tetragonal Cu1 Mo2 Ti3 [P4/mmm]; GGA-PBEsol; V/N 15 Å3/atom
rhombohedral Cs1 O2 Tl1 [R-3m], -1.5% biaxial strain in the (0001) plane; LDA; low-frequency dielectric constant 16